Relaxed structures from a DFT study of these cases:
- an O vacancy with added 2 F near the interface of monoclinic HfO2(001) on amorphous SiO2
- an O vacancy near the interface of monoclinic HfO2(001) on amorphous SiO2

They can include metastable forms and reference structures, such as a clean host or a free molecule. Learned potentials proposed many of the starting structures, and made any amorphous part.

A periodic cell (F2Hf50O177Si39, charge +2), relaxed in r2SCAN:
268
Lattice="11.4649 0 0 0.1224 11.5557 0 0 0 26.6217" pbc="T T T"
O 0.534 4.047 0.03
O 10.483 1.808 0.075
O 2.891 8.609 0.088
O 7.939 8.838 0.103
O 3.437 11.28 0.085
O 1.176 6.706 0.196
O 6.102 4.124 0.259
O 2.775 2.253 0.498
O 0.596 9.281 0.497
O 7.449 0.225 0.598
O 9.669 5.256 0.554
Hf 5.675 11.377 0.637
O 5.468 6.968 0.734
Hf 3.557 6.747 0.926
Hf 9.997 8.994 0.946
Hf 0.773 2.201 1.186
Hf 7.725 4.478 1.169
Hf 4.698 3.157 1.346
Hf 9.119 0.767 1.364
Hf 2.4 10.064 1.538
Hf 0.14 5.555 1.56
Hf 6.819 7.977 1.641
O 3.588 4.868 1.746
O 1.181 0.278 1.77
O 8.283 2.672 1.762
O 5.823 9.702 1.864
O 10.642 7.336 1.991
O 5.463 1.425 2.344
O 7.745 6.141 2.419
O 10.129 10.67 2.389
O 0.915 3.739 2.524
O 3.278 8.323 2.571
O 10.806 1.726 2.714
O 8.609 8.649 2.694
O 6.282 4.007 2.773
O 1.663 6.248 2.84
O 3.837 10.938 2.788
O 3.536 2.82 3.231
O 10.345 5.097 3.234
O 8.134 0.537 3.257
O 1.247 9.707 3.296
O 5.881 7.556 3.467
Hf 7.123 2.268 3.621
Hf 0.326 11.528 3.627
Hf 2.613 4.585 3.675
Hf 9.494 6.944 3.664
Hf 4.823 9.317 3.723
Hf 3.961 1.023 4.006
Hf 10.864 3.323 4.111
Hf 6.311 5.663 4.106
Hf 1.765 7.899 4.128
Hf 8.664 10.279 4.056
O 1.928 0.763 4.407
O 6.644 10.013 4.43
O 8.85 3.013 4.46
O 4.313 5.361 4.462
O 11.221 7.536 4.565
O 5.853 1.282 5.013
O 10.546 10.507 5.045
O 1.304 3.589 5.097
O 8.205 5.895 5.065
O 3.643 8.214 5.167
O 11.135 1.433 5.316
O 6.58 3.746 5.336
O 8.93 8.363 5.328
O 2.06 6.032 5.434
O 4.352 10.675 5.361
O 3.588 1.991 5.934
O 10.497 4.347 5.945
O 8.275 11.277 5.9
O 5.945 6.574 5.997
O 1.371 8.889 6.005
Hf 1.58 1.697 6.262
Hf 8.48 4.018 6.26
Hf 3.937 6.33 6.338
Hf 10.832 8.589 6.315
Hf 6.276 10.944 6.253
Hf 9.899 0.385 6.67
Hf 5.322 2.716 6.67
Hf 7.682 7.33 6.706
Hf 0.762 5.016 6.762
Hf 3.115 9.617 6.752
O 2.081 11.366 7.029
O 8.973 2.21 7.107
O 6.696 9.11 7.084
O 4.376 4.513 7.152
O 11.312 6.818 7.235
O 6.199 1.02 7.637
O 1.667 3.324 7.716
O 8.562 5.638 7.689
O 10.884 10.249 7.657
O 3.98 7.906 7.786
O 0.082 1.278 7.931
O 7.015 3.583 7.917
O 4.767 10.489 7.936
O 9.333 8.177 7.968
O 2.437 5.879 8.072
O 8.803 0.055 8.484
O 4.349 2.442 8.578
O 11.158 4.677 8.634
O 6.611 6.996 8.576
O 2.089 9.292 8.74
Hf 7.912 1.84 8.858
Hf 5.664 8.776 8.899
Hf 1.067 11.091 8.862
Hf 3.354 4.165 8.964
Hf 10.214 6.497 9.025
Hf 7.124 5.157 9.25
Hf 4.694 0.569 9.254
Hf 0.149 2.855 9.337
Hf 9.363 9.8 9.297
Hf 2.46 7.423 9.426
O 2.679 0.356 9.566
O 7.383 9.51 9.715
O 9.619 2.401 9.88
O 5.101 4.926 9.921
O 0.483 7.112 9.955
O 6.58 0.838 10.24
O 11.245 10.075 10.233
O 2.032 3.116 10.297
O 8.945 5.281 10.269
O 0.438 0.958 10.515
O 7.284 3.311 10.486
O 4.361 7.741 10.492
O 5.16 10.217 10.493
O 9.566 7.934 10.618
O 2.787 5.571 10.688
O 4.301 1.508 11.118
F 6.809 6.384 11.059
O 8.953 10.989 11.076
O 11.255 3.779 11.301
Hf 2.291 1.156 11.484
Hf 9.193 3.659 11.54
O 2.018 8.468 11.514
Hf 7.078 10.511 11.541
Hf 6.104 2.218 11.749
Hf 4.719 5.914 11.694
Hf 11.241 8.379 11.659
Hf 10.574 0.075 11.835
Hf 1.584 4.459 11.972
Hf 4.017 9.461 11.976
O 2.807 10.908 12.064
O 4.888 3.829 12.457
O 1.561 7.445 12.481
O 7.446 8.809 12.451
Hf 8.151 7.046 12.726
O 10.836 9.935 12.743
O 9.61 1.692 12.816
O 7.179 0.713 12.855
O 2.492 2.832 12.884
O 7.583 3.125 12.993
O 0.705 0.672 13.127
O 9.35 5.021 13.06
O 5.42 10.564 13.056
O 3.149 5.523 13.203
F 6.163 6.156 13.195
O 10.31 7.245 13.175
O 4.041 7.822 13.187
O 0.55 5.298 13.429
O 4.748 1.582 13.649
Si 8.205 1.761 13.641
Si 3.963 3.046 13.573
Si 2.745 7.008 13.682
Si 10.549 5.753 13.907
Si 5.035 0.051 14.284
O 1.505 9.854 14.289
Si 0.798 11.344 14.482
O 8.199 7.023 14.642
O 3.838 3.602 15.033
O 3.893 11 15.032
O 2.138 7.418 15.103
O 10.752 11.135 15.077
O 8.141 1.743 15.256
O 6.147 0.224 15.409
O 10.477 5.458 15.498
Si 1.508 8.854 15.583
O 1.539 0.465 15.696
O 8.891 9.291 15.808
O 11.434 8.745 16.028
Si 8.324 7.775 16.051
Si 10.328 9.951 16.12
Si 6.855 1.414 16.249
Si 2.898 11.144 16.3
O 5.914 2.734 16.391
Si 4.545 3.618 16.491
O 6.857 7.777 16.665
O 2.41 9.632 16.69
O 4.763 5.183 16.786
Si 10.425 5.889 17.084
O 9.261 7.006 17.126
O 3.474 0.35 17.519
O 3.463 2.985 17.497
O 0.387 6.53 17.48
O 10.364 10.595 17.576
O 7.198 0.842 17.712
O 4.588 7.751 17.722
O 6.322 9.972 17.841
Si 6.078 8.388 17.923
Si 4.293 6.169 17.992
O 10.156 4.739 18.229
O 2.744 5.965 18.294
Si 3.087 1.686 18.378
O 1.521 1.601 18.73
Si 7.038 11.13 18.724
Si 1.308 6.445 18.808
O 5.172 5.686 19.249
Si 10.089 10.705 19.159
O 6.619 7.882 19.371
O 8.476 10.732 19.367
O 1.401 7.872 19.532
O 10.7 0.484 19.67
O 4.016 1.747 19.677
Si 10.796 4.474 19.74
O 0.675 5.369 19.823
Si 0.439 1.522 19.947
O 10.774 9.452 19.926
O 5.948 11.383 19.879
O 11.185 2.948 20.019
Si 6.21 6.525 20.151
O 7.489 5.602 20.406
Si 0.775 9.006 20.475
O 1.833 10.244 20.467
Si 4.848 0.812 20.697
O 9.846 4.884 20.981
O 1.252 1.098 21.303
O 5.899 1.733 21.487
O 3.72 0.043 21.6
Si 8.388 5.044 21.623
O 5.46 6.843 21.555
Si 2.236 11.303 21.644
O 5.241 4.196 21.959
O 0.623 8.502 22.013
O 7.775 3.616 22.155
Si 6.276 3.015 22.365
Si 5.034 5.676 22.588
O 8.351 6.154 22.827
O 3.534 5.796 23.103
O 1.747 10.622 23.058
Si 0.786 9.323 23.397
O 6.054 2.477 23.89
O 5.995 5.754 23.892
O 10.801 9.769 23.94
Si 7.373 6.54 24.073
O 10.124 0.658 24.3
O 1.666 4.692 24.336
O 7.087 8.105 24.296
O 11.24 2.943 24.386
Si 3.189 5.138 24.546
O 8.288 10.356 24.467
O 3.526 1.373 24.564
O 1.36 8.373 24.578
O 10.65 5.441 24.754
Si 9.815 10.72 24.772
Si 4.793 2.393 24.871
O 4.082 3.833 24.925
Si 0.306 4.323 25.041
Si 11.086 1.571 25.174
Si 7.272 9.385 25.277
O 8.089 5.971 25.434
O 1.117 1.031 25.665
O 3.446 6.176 25.703
O 5.938 10.177 25.686
Si 9.668 6.167 25.801
Si 2.754 1.046 25.954
O 10.122 7.681 26
Si 1.393 8.186 26.174
O 5.203 1.785 26.345
O 9.975 10.736 26.398

A periodic cell (F2Hf50O177Si39), relaxed in r2SCAN:
268
Lattice="11.4649 0 0 0.1224 11.5557 0 0 0 26.6217" pbc="T T T"
O 0.512 4.106 0.044
O 10.481 1.862 0.086
O 2.871 8.673 0.094
O 7.92 8.862 0.095
O 3.437 11.345 0.075
O 1.173 6.753 0.2
O 6.13 4.188 0.267
O 2.771 2.318 0.514
O 9.633 5.326 0.516
O 0.578 9.338 0.517
O 7.44 0.27 0.627
Hf 5.664 11.43 0.677
O 5.446 7.016 0.794
Hf 3.528 6.805 0.949
Hf 9.983 9.049 0.964
Hf 0.769 2.263 1.205
Hf 7.739 4.53 1.203
Hf 9.116 0.82 1.389
Hf 4.719 3.228 1.373
Hf 2.406 10.134 1.546
Hf 0.129 5.612 1.57
O 3.581 4.914 1.724
Hf 6.823 8.021 1.67
O 1.182 0.343 1.76
O 8.291 2.725 1.769
O 5.838 9.751 1.868
O 10.629 7.386 1.978
O 5.476 1.487 2.356
O 7.753 6.201 2.437
O 10.134 10.728 2.397
O 0.926 3.802 2.536
O 3.3 8.393 2.564
O 10.812 1.787 2.723
O 8.617 8.714 2.706
O 6.289 4.075 2.783
O 1.684 6.32 2.796
O 3.865 11.017 2.756
O 10.35 5.162 3.227
O 8.158 0.613 3.282
O 3.582 2.912 3.265
O 1.269 9.787 3.286
O 5.936 7.646 3.523
Hf 0.219 0.046 3.647
Hf 7.136 2.341 3.648
Hf 2.627 4.669 3.688
Hf 9.508 7.017 3.69
Hf 4.847 9.395 3.736
Hf 3.973 1.089 4.025
Hf 10.886 3.389 4.134
Hf 6.33 5.729 4.147
Hf 1.786 7.968 4.124
Hf 8.68 10.35 4.088
O 1.938 0.86 4.384
O 8.867 3.093 4.448
O 4.327 5.492 4.423
O 6.662 10.12 4.418
O 11.233 7.629 4.538
O 5.876 1.36 5.021
O 10.57 10.593 5.048
O 1.335 3.673 5.104
O 8.235 5.981 5.077
O 3.666 8.294 5.15
O 11.155 1.517 5.328
O 6.598 3.815 5.321
O 8.96 8.449 5.349
O 4.374 10.774 5.325
O 2.063 6.121 5.386
O 10.516 4.418 5.93
O 1.388 8.978 5.946
O 8.302 11.333 5.935
O 3.61 2.011 5.961
O 5.983 6.58 6.083
Hf 1.596 1.78 6.291
Hf 8.504 4.09 6.267
Hf 10.865 8.687 6.329
Hf 6.288 11.04 6.268
Hf 3.937 6.407 6.353
Hf 9.925 0.47 6.713
Hf 5.333 2.795 6.686
Hf 7.723 7.425 6.745
Hf 3.125 9.719 6.731
Hf 0.787 5.098 6.776
O 4.293 4.524 7.029
O 6.697 9.178 7.024
O 2.09 11.469 6.992
O 8.976 2.284 7.093
O 11.307 6.89 7.187
O 6.238 1.102 7.645
O 1.685 3.399 7.735
O 8.59 5.693 7.696
O 4.03 8.008 7.744
O 10.912 10.333 7.655
O 7.021 3.679 7.869
O 4.798 10.605 7.911
O 0.109 1.362 7.96
O 2.446 5.963 7.987
O 9.382 8.264 8.013
O 8.892 0.171 8.549
O 2.078 9.41 8.54
O 11.134 4.747 8.603
O 4.446 2.575 8.653
O 6.821 7.197 8.689
Hf 7.921 1.928 8.884
Hf 5.729 8.905 8.894
Hf 1.109 11.201 8.899
Hf 3.356 4.273 8.95
Hf 10.24 6.586 9.02
Hf 7.081 5.237 9.195
Hf 4.74 0.657 9.306
Hf 0.209 2.947 9.403
Hf 2.489 7.606 9.365
Hf 9.443 9.904 9.38
O 2.716 0.495 9.546
O 5.097 5.343 9.532
O 7.427 9.694 9.655
O 0.528 7.151 9.829
O 9.627 2.54 9.865
O 6.657 0.947 10.248
O 11.34 10.155 10.219
O 2.068 3.241 10.331
O 7.274 3.499 10.418
O 8.832 5.588 10.39
O 4.489 7.841 10.36
O 5.179 10.311 10.481
O 0.458 1.066 10.609
O 2.807 5.676 10.597
O 9.75 7.989 10.74
O 2.159 8.621 11.096
O 4.386 1.437 11.231
O 11.256 3.988 11.228
O 9.022 10.94 11.179
Hf 9.2 3.844 11.436
F 4.844 4.04 11.493
Hf 4.569 6.083 11.509
Hf 2.353 1.178 11.577
Hf 7.063 10.559 11.582
F 6.664 6.145 11.747
Hf 0.211 8.223 11.703
Hf 6.111 2.376 11.795
Hf 3.914 9.418 11.83
Hf 10.829 11.491 11.947
O 2.733 10.886 11.959
Hf 1.624 4.556 12.098
O 7.472 8.773 12.252
Hf 8.555 7.154 12.389
O 1.489 6.79 12.65
O 7.904 2.961 12.797
O 11.101 9.758 12.754
O 7.063 0.679 12.87
O 2.579 2.868 12.85
O 4.026 7.675 12.968
O 9.678 1.199 13.143
O 9.314 5.048 13.05
O 5.296 10.357 13.14
O 0.834 0.614 13.236
O 3.401 5.363 13.222
O 10.544 7.086 13.172
Si 8.218 1.584 13.64
O 5.298 2.832 13.56
Si 2.776 6.826 13.629
O 0.435 4.701 13.657
O 3.705 0.87 13.923
Si 3.783 2.507 13.919
Si 10.59 5.578 13.935
O 8.156 7.08 14.341
O 1.712 9.749 14.341
Si 4.864 11.25 14.423
Si 0.992 11.244 14.553
O 2.366 7.329 15.116
O 7.982 1.751 15.242
O 10.958 11.002 15.164
O 5.904 0.342 15.305
O 3.39 3.181 15.3
O 10.381 5.398 15.531
O 4.085 10.35 15.513
Si 1.581 8.685 15.582
O 8.944 9.234 15.626
O 1.753 0.292 15.787
Si 8.249 7.756 15.786
O 11.456 8.502 15.815
Si 10.416 9.748 16.037
Si 6.679 1.431 16.187
O 6.763 7.878 16.38
O 5.78 2.754 16.473
Si 2.937 10.861 16.538
Si 4.342 3.507 16.556
O 4.502 5.113 16.638
O 2.188 9.446 16.902
O 9.046 6.954 16.979
Si 10.244 5.873 17.073
O 7.042 0.779 17.632
O 0.157 6.563 17.567
O 4.536 7.676 17.573
O 10.398 10.217 17.57
O 3.439 0.199 17.729
Si 6.027 8.313 17.734
O 3.453 2.951 17.774
O 6.189 9.905 17.837
Si 4.149 6.122 17.856
O 9.988 4.705 18.216
O 2.601 6.015 18.216
Si 3.02 1.586 18.493
O 1.429 1.536 18.723
Si 6.936 11.083 18.658
Si 1.166 6.379 18.81
O 5.051 5.588 19.091
O 6.612 7.698 19.133
Si 10.018 10.546 19.092
O 8.402 10.659 19.235
O 10.628 0.354 19.542
Si 10.685 4.37 19.68
O 0.619 5.179 19.741
O 1.252 7.732 19.661
O 3.867 1.659 19.85
Si 0.319 1.419 19.895
O 5.917 11.367 19.885
O 11.002 2.822 19.968
Si 6.126 6.403 19.971
O 10.644 9.37 20.025
O 7.382 5.464 20.298
Si 0.652 8.919 20.541
O 1.74 10.133 20.491
Si 4.788 0.718 20.763
O 9.776 4.841 20.936
O 1.141 0.997 21.258
O 5.385 6.774 21.377
Si 8.306 5.015 21.544
O 5.814 1.656 21.581
Si 2.156 11.226 21.631
O 3.779 11.456 21.637
O 5.184 4.165 21.964
O 7.716 3.596 22.131
O 0.516 8.457 22.091
Si 6.223 2.988 22.374
Si 4.999 5.685 22.509
O 8.284 6.198 22.68
O 3.521 5.831 23.084
O 1.667 10.606 23.069
Si 0.707 9.324 23.436
O 5.979 5.854 23.791
O 6.063 2.52 23.927
Si 7.371 6.618 23.97
O 10.734 9.798 23.977
O 7.096 8.184 24.242
O 10.124 0.711 24.314
O 11.228 3.007 24.4
O 1.694 4.72 24.371
O 8.25 10.445 24.495
O 3.523 1.463 24.581
Si 3.209 5.211 24.557
O 1.315 8.397 24.608
O 10.685 5.522 24.744
Si 9.781 10.787 24.8
Si 4.798 2.465 24.907
O 4.12 3.92 24.945
Si 0.313 4.384 25.054
Si 11.082 1.632 25.188
O 8.115 6.041 25.301
Si 7.249 9.434 25.283
O 1.118 1.097 25.66
O 3.459 6.271 25.694
O 5.918 10.219 25.71
Si 9.663 6.239 25.765
Si 2.751 1.119 25.968
O 10.118 7.748 25.996
Si 1.372 8.24 26.203
O 5.202 1.851 26.373
O 9.953 10.798 26.419

A periodic cell (F2Hf50O177Si39, charge -1, net moment 1 μB), relaxed in r2SCAN:
268
Lattice="11.4649 0 0 0.1224 11.5557 0 0 0 26.6217" pbc="T T T"
O 0.515 4.054 0.031
O 10.481 1.806 0.076
O 2.866 8.616 0.068
O 7.927 8.84 0.106
O 3.437 11.293 0.065
O 1.147 6.706 0.178
O 6.12 4.144 0.264
O 2.756 2.271 0.477
O 9.65 5.265 0.536
O 0.574 9.288 0.483
O 7.437 0.237 0.587
O 5.444 7.013 0.708
Hf 5.66 11.392 0.691
Hf 3.542 6.765 0.948
Hf 9.982 9 0.967
Hf 0.763 2.209 1.204
Hf 7.731 4.476 1.202
Hf 9.102 0.771 1.381
Hf 4.71 3.173 1.368
Hf 2.393 10.075 1.532
Hf 0.127 5.561 1.577
O 1.181 0.293 1.746
O 3.61 4.883 1.735
Hf 6.81 7.967 1.663
O 8.293 2.673 1.767
O 5.852 9.715 1.875
O 10.624 7.337 1.978
O 5.462 1.424 2.333
O 7.731 6.145 2.42
O 10.114 10.671 2.367
O 0.909 3.746 2.523
O 3.279 8.337 2.544
O 10.802 1.725 2.715
O 8.602 8.645 2.705
O 3.851 10.949 2.747
O 6.28 3.998 2.784
O 1.679 6.251 2.802
O 3.533 2.83 3.203
O 10.333 5.102 3.221
O 1.233 9.717 3.241
O 8.119 0.538 3.251
O 5.853 7.55 3.452
Hf 0.328 11.542 3.639
Hf 7.129 2.279 3.665
Hf 2.615 4.598 3.692
Hf 9.488 6.954 3.7
Hf 4.823 9.334 3.738
Hf 3.961 1.033 4.018
Hf 10.866 3.334 4.14
Hf 6.307 5.668 4.149
Hf 1.764 7.916 4.12
Hf 8.654 10.284 4.083
O 1.928 0.767 4.384
O 6.644 9.988 4.446
O 8.856 3.012 4.463
O 4.315 5.339 4.474
O 11.221 7.535 4.542
O 5.854 1.301 5.002
O 10.536 10.542 5.011
O 1.317 3.617 5.082
O 8.209 5.91 5.061
O 3.638 8.234 5.144
O 11.147 1.452 5.314
O 6.598 3.759 5.347
O 4.362 10.712 5.323
O 2.064 6.065 5.405
O 8.949 8.378 5.353
O 3.586 2.035 5.886
O 10.506 4.355 5.935
O 1.347 8.969 5.878
O 8.264 11.295 5.889
O 5.942 6.603 5.992
Hf 1.581 1.72 6.284
Hf 8.489 4.023 6.3
Hf 10.847 8.59 6.34
Hf 6.264 10.934 6.292
Hf 3.921 6.331 6.383
Hf 9.895 0.388 6.688
Hf 5.308 2.728 6.704
Hf 3.087 9.631 6.745
Hf 0.789 5.038 6.796
Hf 7.668 7.35 6.769
O 2.128 11.431 7.018
O 8.981 2.212 7.109
O 6.719 9.137 7.118
O 4.431 4.54 7.173
O 11.316 6.828 7.209
O 6.195 1.023 7.63
O 10.859 10.258 7.609
O 1.662 3.316 7.699
O 8.556 5.632 7.673
O 4 7.923 7.751
O 0.085 1.266 7.931
O 7.025 3.566 7.931
O 4.748 10.509 7.907
O 2.467 5.88 8.048
O 9.344 8.162 8.02
O 1.93 9.271 8.445
O 8.782 0.03 8.482
O 4.288 2.429 8.536
O 11.163 4.677 8.593
O 6.615 6.987 8.589
Hf 7.922 1.834 8.89
Hf 1.068 11.074 8.859
Hf 3.377 4.231 9.028
Hf 5.591 8.785 8.974
Hf 10.248 6.498 9.071
Hf 4.692 0.574 9.271
Hf 7.128 5.156 9.274
Hf 0.174 2.874 9.354
Hf 9.329 9.787 9.359
Hf 2.565 7.59 9.495
O 2.693 0.224 9.655
O 7.375 9.437 9.791
O 9.642 2.38 9.864
O 5.149 4.875 9.945
O 0.519 7.103 9.897
O 6.586 0.847 10.227
O 8.99 5.236 10.226
O 11.213 10.112 10.179
O 2.023 3.188 10.295
O 0.458 0.976 10.531
O 7.324 3.289 10.496
O 4.584 7.624 10.52
O 5.181 10.299 10.507
O 2.856 5.604 10.688
O 9.65 7.848 10.738
O 4.3 1.614 11.058
F 6.938 6.258 11.13
O 2.034 8.821 11.11
O 8.937 10.974 11.107
O 11.245 3.867 11.239
Hf 2.299 1.205 11.515
Hf 9.212 3.638 11.536
Hf 7.034 10.463 11.604
Hf 11.508 8.226 11.685
Hf 6.111 2.212 11.757
Hf 4.739 5.944 11.757
Hf 3.796 9.476 11.803
Hf 10.725 11.532 11.805
Hf 1.537 4.604 12.036
O 2.993 11.149 12.354
O 4.976 3.83 12.509
O 7.598 8.84 12.529
O 1.371 6.843 12.557
Hf 8.312 7.08 12.67
O 10.965 9.836 12.689
O 9.621 1.654 12.782
O 2.51 2.888 12.846
O 7.176 0.691 12.853
O 7.596 3.094 13.008
O 3.842 7.827 13.036
O 0.662 0.667 13.138
O 9.287 4.986 13.067
O 5.437 10.495 13.063
F 6.13 6.347 13.223
O 10.424 7.104 13.24
O 3.239 5.439 13.3
Si 3.968 3.064 13.549
O 4.739 1.568 13.614
Si 8.225 1.723 13.611
Si 2.619 6.921 13.589
O 0.406 4.765 13.656
Si 10.536 5.587 13.959
Si 5 0.014 14.221
O 1.522 9.824 14.285
Si 0.792 11.306 14.456
O 8.261 7.018 14.628
O 10.74 11.074 15.047
O 3.825 3.501 15.058
O 2.151 7.384 15.08
O 3.902 11.001 15.078
O 8.16 1.695 15.239
O 6.114 0.219 15.372
O 10.352 5.373 15.574
Si 1.529 8.803 15.555
O 1.5 0.413 15.71
O 8.891 9.274 15.875
Si 8.324 7.746 16.031
O 11.452 8.707 16.034
Si 10.35 9.91 16.11
Si 6.856 1.378 16.197
Si 2.874 11.105 16.297
O 5.946 2.717 16.414
Si 4.557 3.568 16.479
O 6.839 7.756 16.629
O 2.407 9.587 16.69
O 4.756 5.14 16.782
Si 10.35 5.851 17.117
O 9.209 6.99 17.181
O 3.491 2.956 17.526
O 0.327 6.476 17.508
O 3.4 0.303 17.563
O 10.417 10.586 17.565
O 7.2 0.797 17.671
O 4.572 7.709 17.715
Si 6.064 8.348 17.887
O 6.287 9.937 17.852
Si 4.268 6.127 17.967
O 10.097 4.714 18.295
O 2.717 5.934 18.284
Si 3.063 1.664 18.38
O 1.492 1.653 18.745
Si 7.036 11.104 18.688
Si 1.279 6.401 18.803
Si 10.095 10.685 19.13
O 5.132 5.649 19.246
O 6.607 7.835 19.341
O 8.479 10.699 19.329
O 1.378 7.825 19.541
O 10.693 0.465 19.676
O 3.979 1.712 19.696
Si 10.77 4.453 19.778
O 0.669 5.323 19.84
O 10.768 9.436 19.922
O 5.975 11.392 19.871
Si 0.421 1.512 19.958
O 11.14 2.924 20.091
Si 6.181 6.491 20.126
O 7.46 5.565 20.395
Si 0.763 8.977 20.467
O 1.834 10.207 20.457
Si 4.847 0.79 20.689
O 9.832 4.891 21.024
O 1.256 1.063 21.296
O 5.874 1.731 21.494
O 5.439 6.827 21.534
Si 8.359 5.049 21.63
Si 2.241 11.268 21.63
O 3.852 11.55 21.591
O 5.215 4.193 21.971
O 0.605 8.485 22.009
O 7.75 3.62 22.168
Si 6.252 3.013 22.375
Si 5.011 5.68 22.589
O 8.309 6.187 22.802
O 1.749 10.594 23.044
O 3.513 5.809 23.104
Si 0.765 9.314 23.391
O 6.045 2.476 23.897
O 5.978 5.776 23.884
O 10.78 9.786 23.907
Si 7.351 6.573 24.069
O 10.108 0.665 24.298
O 1.655 4.683 24.334
O 7.052 8.133 24.296
O 11.221 2.947 24.391
O 8.273 10.358 24.463
O 3.519 1.394 24.56
Si 3.171 5.152 24.556
O 1.329 8.366 24.571
O 10.641 5.45 24.744
Si 9.799 10.724 24.771
Si 4.784 2.408 24.887
O 4.087 3.855 24.903
Si 0.29 4.328 25.049
Si 11.077 1.57 25.179
Si 7.251 9.405 25.3
O 8.086 5.995 25.403
O 1.111 1.019 25.626
O 3.421 6.19 25.706
O 5.923 10.201 25.702
Si 9.66 6.185 25.794
Si 2.741 1.058 25.951
O 10.11 7.699 25.98
Si 1.367 8.188 26.174
O 5.195 1.81 26.352
O 9.967 10.732 26.386
